We ran optB86b-vdW on the sodium erbium indium telluride Na$_2$ErInTe$_4$ (R-3m) and found that its volume is 30 Å³/atom.
When the La-Co-Ni-Zn compound La$_2$CoNiZn$_2$ (Pmc2$_1$) is calculated with PBE, the volume is 20 Å³/atom.